## Co on amorphous ZrO2
DFT-r2SCAN results
remark: a learned potential made the glass
metal work function after separation from the dielectric: 4.38 eV
W<sub>sep</sub> (unrelaxed): 1.96 J/m2